Within r2SCAN+rVV10, atomic N adsorbed on hydroxylated bixbyite Y2O3(111), with 3.1 bridging OH per nm² (adsorbate surface density 0.52 × 10¹⁸ m⁻²) (remark: a bond of the surface opens) is found to have a shortest bond from adsorbate N to surface Y of 2.35 Å and a shortest bond from adsorbate N to surface O of 1.36 Å.